formula, space group, system, theory, result
W4IrPt3, "Fmm2, no. 42", -, SG4, formation energy per atom -0.29 eV/atom
MgAg2TeSe4, "Imma, no. 74", -0.5% isotropic strain within the (010) plane, HSE, calculated Eg 0.00 eV